diffusion of silicon along the Σ3 (111)[1$\bar{1}$0] symmetrical tilt grain boundary in body-centered cubic tungsten by RPBE (remark: the same calculation in r2SCAN missed its lab check) => segregation energy from the energetically most favorable site in bulk tungsten (negative if exothermic) -1.43 eV